Calculated properties

We ran PBEsol on wurtzite carborundum (initially wurtzite) (remark: doubtful: it includes the strain energy of another functional's geometry) and found that its relative total energy (Imm2 phase taken as zero) is -358.6 meV atom⁻¹.